compound	symmetry	case	functional	remark	result
Ca3Cu2O4Cl2	I4/mmm	+1% biaxial strain in the (001) plane	DFT (PBE)	-	strain energy per atom 2.087 meV atom⁻¹; average in-plane stress (σ_xx + σ_yy)/2 (tensile > 0) 2.305 GPa
SnZrO3	R3m	+1% biaxial strain in the (0001) plane	DFT (r2SCAN)	-	strain energy per atom 2.570 meV atom⁻¹; average in-plane stress (σ_xx + σ_yy)/2 (tensile > 0) 2.791 GPa
monoclinic tantalum niobium oxide Ta3NbO10	Pm	-1.2% isotropic strain within the (001) plane	PET-OMAD-S (machine-learned potential)	-	strain energy per atom 3.636 meV atom⁻¹; average in-plane stress (σ_xx + σ_yy)/2 (tensile > 0) -2.968 GPa
CoTa2O6	P42/mnm	+0.75% uniaxial strain along [100]	MACE-MPA-0 (machine-learned potential)	-	strain energy per atom 0.261 meV atom⁻¹; uniaxial stress σ (positive in tension) 0.955 GPa
R8 Ge	R-3	-1.5% biaxial strain in the (11-20) plane	Tersoff (force field)	doubtful: the reference from which the result counts may be unsound	strain energy per atom 28.05 meV atom⁻¹
HfNBr (hafnium nitride bromide)	-	atomically thin sheet, in-plane ε_xx = ε_yy = +3%	PET-OMat-S+D3(BJ) (machine-learned potential)	-	strain energy per atom 23.95 meV atom⁻¹; mean normal membrane stress (tension positive) 5.009 N/m
cubic perovskite calcium titanium trioxide	-	+2% isotropic strain within the (001) plane	PET-OMat-S (machine-learned potential)	-	strain energy per atom 10.03 meV atom⁻¹; average in-plane stress (σ_xx + σ_yy)/2 (tensile > 0) 6.568 GPa
monoclinic lithium tantalum niobium oxide Li2TaNbO6	C2	+1.5% [010] uniaxial strain, lateral dimensions fixed	WC	-	strain energy per atom 1.734 meV atom⁻¹; uniaxial stress σ (positive in tension) 3.132 GPa